Computed values

compound & case & theory & remark & mean length of the bonds involved in the stretch [Å] \\
\hline
amorphous SiO$_{2}$ with 4.1 OH/nm² & band of the O-H stretch of hydrogen-bonded OH bonded to Si (the 2nd highest in wavenumber of 3 such; one mode per cell) at the reacting site before the step O-H* + O-SiMe2(NMe2)* → (O)2SiMe2* + HNMe2 (earlier: SiMe2(NMe2)2 binds at O-H and loses NMe2 as HNMe2), cell area 1.5 nm² & rev-vdW-DF2 & one small patch, and a learned potential made the glass & 0.991 \\
clean Si(001)-2×1 & band of the symmetric Ge-H stretch of GeH2 bonded to Ge (one mode per cell) at the reacting site after the step Ge2H6(g) → Ge2H5* + H* (at neighbouring atoms of two dimers in one row (bare Si and bare Si)), 2.4 nm² cell & PBEsol & the product may have lower forms & 1.534 \\